DFT results

According to HSE, a disordered solid solution of TiV₃O₇ in P1, no. 1 has a calculated band-gap energy of 1.52 eV.

At the HSE level, a disordered solid solution of SnS₁.₄₈₇O₀.₅₁₃ in P-3m1, no. 164 shows a calculated band-gap energy of 2.69 eV.

At the r2SCAN+U level, tetragonal MgTi₂O₄ in I4₁/a, no. 88 shows a calculated band-gap energy of 0.96 eV.

According to r2SCAN+U, NiSb2O4 in P42/mbc has a calculated band-gap energy of 2.44 eV.